Simulation summary

AlN(10-10) with 1 ML of NH2 on Al and 1 ML of H on N (1 ML = one per top-layer atom of that element), Zr atom (bonded to 4 Cl, and to 2 N of the surface) of intact adsorbed ZrCl4, at a coverage of 1.08/nm² / r2SCAN+rVV10 / shortest Zr–Cl bond 2.38 Å / longest Zr-Cl bond distance 2.46 Å / d_min(Zr_ads–N_surf) 2.36 Å / maximum Zr–N bond distance to the substrate 2.37 Å / height above the topmost non-hydrogen atom of the adsorbate-free surface 1.8 Å